GGA-PBEsol predicts that ScRhSi (space group P-62m) has a lowest optical phonon frequency at Γ (imaginary shown as negative) of 109.5 1/cm.
SevenNet-l3i5+D3(BJ) (machine-learned potential) predicts that 1T-PtS2 (+1.5% biaxial strain in the (10-10) plane) has a lowest optical phonon frequency at Γ (imaginary shown as negative) of 235.2 1/cm.
PET-OMat-S (machine-learned potential) gives Ta4WMo (space group P4/mmm) a lowest optical phonon frequency at Γ (imaginary shown as negative) of 51.23 1/cm.
r2SCAN+rVV10 gives W3SSe5 (space group P3m1) a lowest optical phonon frequency at Γ (imaginary shown as negative) of 14.40 1/cm.
GGA-PBEsol gives MoPtNi2 (space group I-4m2) a lowest optical phonon frequency at Γ (imaginary shown as negative) of 159.8 1/cm, a phonon-limited in-plane resistivity ρab at room temperature of 18.73 μΩ-cm, a phonon-limited resistivity along the c axis at room temperature of 51.13 μΩ-cm, an EPC constant λ of 0.378 and an average distance an electron travels between collisions at room temperature of 4.561 nm.
GGA-PBEsol predicts that Zr6PtPd (space group Pm-3) has a lowest optical phonon frequency at Γ (imaginary shown as negative) of 96.07 1/cm, an EPC constant λ of 1.048 and an average distance an electron travels between collisions at room temperature of 1.587 nm.
r2SCAN meta-GGA gives NiAgAl4 (space group P4/mmm) a lowest optical phonon frequency at Γ (imaginary shown as negative) of 138.2 1/cm.
r2SCAN meta-GGA predicts that Ga8PAs5Sb2 (space group R3m) has a lowest optical phonon frequency at Γ (imaginary shown as negative) of 30.34 1/cm, a mean phonon thermal conductivity κph at a temperature of 300 K of 20.14 W m⁻¹ K⁻¹, a κL (⊥ c, 300 K) of 23.41 W m⁻¹ K⁻¹, a c-axis phonon thermal conductivity κph at room temperature of 13.61 W m⁻¹ K⁻¹ and an average κL at room temperature (isotopically pure) of 20.57 W m⁻¹ K⁻¹.
r2SCAN meta-GGA predicts that scheelite-type CaMoO4 (space group I41/a) has a lowest optical phonon frequency at Γ (imaginary shown as negative) of 113.3 1/cm.
GGA-PBEsol predicts that PtAg (space group P-6m2) has a lowest optical phonon frequency at Γ (imaginary shown as negative) of 63.91 1/cm, a phonon-limited in-plane resistivity ρab at room temperature of 4.171 μΩ-cm, a phonon-limited resistivity along the c axis at room temperature of 4.631 μΩ-cm, an EPC constant λ of 0.208 and an average distance an electron travels between collisions at room temperature of 22.52 nm.
r2SCAN meta-GGA predicts that tetrataenite (NiFe) has a lowest optical phonon frequency at Γ (imaginary shown as negative) of 211.1 1/cm.
N12 gives Mn3PdC (space group Pm-3m) (remark: not the ground state) a lowest optical phonon frequency at Γ (imaginary shown as negative) of 159.7 1/cm.
HSE06 hybrid DFT gives Mg3Rh2PdIn3 (space group P-62m) a lowest optical phonon frequency at Γ (imaginary shown as negative) of 82.75 1/cm.
WC predicts that BeZnS2 (space group P3m1) has a lowest optical phonon frequency at Γ (imaginary shown as negative) of 108.1 1/cm.
GGA-PBEsol gives W3MoRu2 (space group Cmmm) a lowest optical phonon frequency at Γ (imaginary shown as negative) of -56.27 1/cm.
GGA-PBEsol predicts that Hf2N2S (space group P6_3/mmc) has a lowest optical phonon frequency at Γ (imaginary shown as negative) of 53.45 1/cm, a mean phonon thermal conductivity κph at a temperature of 300 K of 20.87 W m⁻¹ K⁻¹, a κL (⊥ c, 300 K) of 25.32 W m⁻¹ K⁻¹, a c-axis phonon thermal conductivity κph at room temperature of 11.98 W m⁻¹ K⁻¹ and an average κL at room temperature (isotopically pure) of 21.19 W m⁻¹ K⁻¹.